We ran r2SCAN+U on SrMg30CoO32 (space group P4/mmm, tetragonal) and found that its magnetic moment per atom is 0.05 Bohr magnetons per atom.